{"compound": "amorphous InGaZnO4 of low density (5.53 g/cm³)", "system": "O atom (neighbours Zn at 1.87 Å (which has 4 O), Zn at 1.99 Å (5 O), In at 2.02 Å (5 O); 3.66 Å from the defect) at an O vacancy holding one H (charge -1; as H on metal; the missing O was bonded to 1 Ga and 2 Zn; nearest metals Zn at 1.8 Å, Zn at 2.5 Å, Ga at 2.7 Å, Zn at 3.4 Å and Ga at 3.8 Å)", "method": "DFT (r2SCAN)", "remark": "such values missed their lab check; a learned potential made the glass; metals trap two of the electrons, and in HSE06 such forms are almost never as stable as charge +1; the sign means little, as η is near 1", "quadrupole coupling C_Q of ¹⁷O [MHz]": -3.38, "field-gradient asymmetry η": 0.92}